Computed values

Calculations on Ca1 La2 Pt1 Sr1 in P4/mmm, No. 123 with PBEsol yield a ρλ figure of merit for basal-plane transport of 20.98 10⁻¹⁶ Ω m², a ρ0 × λ (∥ c) of 22.32 10⁻¹⁶ Ω m², a Poisson's ratio from the Hill-averaged bulk and shear moduli of 0.312, a longitudinal wave speed cL in a polycrystal of 3.373 km/s, an aggregate shear-wave velocity VS of 1.764 km/s and an elastic Debye temperature θD of 175.4 K.

Calculations on As3 In4 N1 in Amm2, No. 38 with PBEsol (remark: without LO-TO splitting) yield a highest optical phonon frequency at Γ of 435 cm⁻¹.

Calculations on Ir2 O8 Ta1 V1 in Immm, No. 71 ((001) biaxial strain, ε = -1%) with HSE06 (remark: doubtful) yield an average volume per atom of 11 Å³ per atom.

With PBEsol, we obtain for Al1 In1 N6 Sc4 in P3m1, No. 156 a min. optical phonon freq. at Γ (imag. as negative) of 90.13 cm⁻¹.

With MACE-MPA-0 (machine-learned potential), we obtain for As1 Ge1 Os2 Y1 in I4mm, No. 107 an average volume per atom of 18 Å³ per atom.

Calculations on Cd6S2TeSe3 in Cm with PET-MAD-S 1.6 (machine-learned potential) yield an E_form of -0.7 eV atom⁻¹.

Calculations on Mo1 N1 Nb1 in P31m, No. 157 with MACE-MPA-0 (machine-learned potential) yield a min. optical phonon freq. at Γ (imag. as negative) of 90.74 cm⁻¹.

Calculations on F8 Mo2 O1 in C2/m, No. 12 with r2SCAN+rVV10 (remark: doubtful: two programs disagree under rVV10) yield a lattice constant a of 5.852 Å and a β angle of the conventional unit cell of 91.17 degrees.

With PBEsol, we obtain for NiCuTe in F-43m (-1% biaxial strain in the (001) plane) an average volume per atom of 16 Å³ per atom.

Calculations on TaTi2Si3C6 in P3m1 with PET-MAD-S 1.6 (machine-learned potential) yield an E_form of -0.2 eV atom⁻¹.

With HSE06, we obtain for Mn1 O6 Sn2 Zn1 in R3, No. 146 an E_form of -1.7 eV atom⁻¹.

With HSE06, we obtain for TiSiO4 in I-4m2 a calculated lowest direct bandgap of 4.093 eV.

With AM05, we obtain for Sc4 Se1 Te5 in C2, No. 5 (remark: doubtful) a me* of 0.69 m_e.

Calculations on Fe1 P2 in Immm, No. 71 with PET-OMat-S (machine-learned potential) yield an E_form of -0.2 eV atom⁻¹. As measured, Fe1 P2 (Pnnm) has a formation enthalpy of -46 kcal/mol (298 K).

With HSE06, we obtain for YNi2Zn4 in I4/mmm (remark: without LO-TO splitting) a highest optical phonon frequency at Γ of 244 cm⁻¹.

Calculations on Al1 Cu1 Ga1 Ru1 in F4̄3m, No. 216 with r²SCAN yield an average volume per atom of 13 Å³ per atom.